Calculated properties

compound; symmetry; method; result
Ge2Sb2Te5; P3m1; r2SCAN+D4; "minimum splitting between the top two valence bands near the VBM 0.64 eV; minimum eigenvalue of the hole effective-mass tensor 0.11 m_e; highest hole effective mass in any crystal direction 3.43 m_e; VB1–VB2 splitting at the VBM 0.99 eV; complexity factor N_v*K* for electrons 16.6"
LiPH2Se2; C2/m, no. 12; r2SCAN+D4; "minimum splitting between the top two valence bands near the VBM 0.35 eV; minimum eigenvalue of the hole effective-mass tensor 0.45 m_e; highest hole effective mass in any crystal direction 9.87 m_e; VB1–VB2 splitting at the VBM 0.55 eV; ratio of largest to smallest in-plane hole effective mass 11.2; lightest in-plane hole effective mass 0.45 m_e"
GaSeI; P3m1, no. 156; r2SCAN+D4; "minimum splitting between the top two valence bands near the VBM 0.00 eV; minimum eigenvalue of the hole effective-mass tensor 1.01 m_e; highest hole effective mass in any crystal direction 15.36 m_e; VB1–VB2 splitting at the VBM 0.00 eV; average in-plane electron effective mass 0.15 m_e"
Hg2AsBr; Pmma, no. 51; r2SCAN+D4; "minimum splitting between the top two valence bands near the VBM 0.00 eV; minimum eigenvalue of the hole effective-mass tensor 0.17 m_e; highest hole effective mass in any crystal direction 12.67 m_e; VB1–VB2 splitting at the VBM 0.03 eV; average effective mass of the heavier carrier 0.46 m_e"